Calculations on diffusion of interstitial O in zinc-blende aluminium arsenide (doubly negative) with HSE06 yield a migration barrier for 3D percolation of 2.43 eV.
With HSE06, we obtain for K migration by the interstitial mechanism in InGaZnO4 (P2/m) (ordered crystalline, charge +1) (remark: r2SCAN's barrier changed by -0.36 eV from the smaller supercell to the larger, so it may not be converged in the cell's size; In r2SCAN a form with the displaced host atom further from the guest, or the host further rearranged, lies up to 0.2 eV below the lowest compact form) a migration energy barrier along the [0 1 0] direction of 1.00 eV.
Calculations on diffusion of interstitial Co in corundum aluminum(III) oxide (triply positive) with RPA+ on r2SCAN's orbitals (remark: At the highest saddle the closed shell isn't the lowest electronic state; If the spin changes on the way, to 4 unpaired electrons, the barrier in r2SCAN in the smaller cell could be as low as 4.15 eV; If the spin changes on the way, to 2 unpaired electrons, the barrier in r2SCAN could be as low as 3.87 eV; If the spin changes on the way, to 2 unpaired electrons, the barrier in HSE06 could be as low as 3.60 eV; this method missed its lab check) yield a diffusion barrier along [0 0 1] of 4.31 eV.
Calculations on Au migration by the interstitial mechanism in Ge (diamond-cubic, charge +1) with RPA+ on r2SCAN's orbitals yield a migration energy E_m for 3D transport of 0.19 eV.
With r²SCAN, we obtain for vacancy-assisted diffusion of substitutional B on C sites in diamond-cubic carbon (doubly negative, unpaired electrons: 1) (remark: this method missed its lab check) a migration energy E_m for 3D transport of 3.53 eV.
With RPA+ on r2SCAN's orbitals, we obtain for S migration by the vacancy mechanism in ZnO (wurtzite, on O's site, paired with a vacancy of O, charge 0) (remark: In r2SCAN, at the highest saddle, a mostly filled level lies 0.18 eV above the host's conduction edge, so with that method's gap the defect may not hold this charge there; this method missed its lab check) an E_mig (within the (0 0 1) plane) of 2.85 eV.
With HSE06, we obtain for vacancy-assisted diffusion of substitutional Al on La sites in hexagonal lanthanum sesquioxide (triply negative) (remark: The lowest form's or the saddle's largest moves, in the smaller cell and then in HSE06, add up to over 0.8 Å, so HSE06's value is less sure) an E_mig within the (0 0 1) plane of 1.51 eV and a highest transition state energy for dopant hopping of 1.36 eV.
With r2SCAN on a learned potential's paths, we obtain for W migration by the vacancy mechanism in TaW7 (Im-3m) (path: the easiest) a migration energy barrier of 2.28 eV.
Calculations on diffusion of interstitial Cr in hexagonal boron nitride (singly positive, unpaired electrons: 5) with HSE06 yield an E_mig within the (0 0 1) plane of 0.13 eV.
Calculations on diffusion of interstitial Ge in monoclinic Al2Ba3Ge4 (C2/m) (path: the easiest) with r2SCAN on a learned potential's paths yield a migration energy barrier of 0.50 eV.
Calculations on diffusion of interstitial Cr in rock-salt magnesium monoxide (triply positive, unpaired electrons: 3) with HSE06 (remark: 1 of the search's elastic bands or relaxations gave no result, which could hide a lower path; In r2SCAN a form with the displaced host atom further from the guest, or the host further rearranged, lies up to 0.8 eV below the lowest compact form) yield a migration barrier for 3D percolation of 1.49 eV.
Calculations on diffusion of interstitial Ru in zinc-blende gallium monophosphide (net charge 0, unpaired electrons: 2) with HSE06 yield a migration barrier for 3D percolation of 0.91 eV.
Calculations on Zr migration by the interstitial mechanism in InGaAs2 (ordered zinc-blende, charge +2) with RPA+ on r2SCAN's orbitals yield an E_mig (within the (0 0 1) plane) of 1.06 eV.
Calculations on H migration by the interstitial mechanism in Cu2O (Pn-3m) (cuprite, charge -1) with HSE06 (remark: The lowest form's or the saddle's largest moves, in the smaller cell and then in HSE06, add up to over 0.8 Å, so HSE06's value is less sure) yield a migration barrier for 3D percolation of 0.16 eV.
With HSE06, we obtain for vacancy-assisted diffusion of substitutional Sc on Zn sites in zinc-blende ZnTe (singly negative) a migration barrier for 3D percolation of 1.35 eV and a highest transition state energy for dopant hopping of 0.86 eV.
With r²SCAN, we obtain for vacancy-assisted diffusion of substitutional Ge on Ti sites in rock-salt titanium(IV) carbide (remark: The search reached its limit of time before it had tried every likely hop, so a lower path is likelier than usual; The C atoms round a vacancy of Ti can bond to each other in many ways, of which a search meets only some) a migration barrier for 3D percolation of 4.10 eV and a highest transition state energy for dopant hopping of 2.21 eV.